Computed values

- CdCu2GeSeTe3 (space group Cm, No. 8), substitutional Cr impurity at the Cu site (Cr_{Cu}): r2SCAN+rVV10, against HSE06's band edges donor depth below E_c 0.31 eV, deepest defect level measured from the nearest band edge 0.31 eV, defect-related photoluminescence (PL) peak energy 0.28 eV, classical capture barrier height in the configuration coordinate diagram 0.33 eV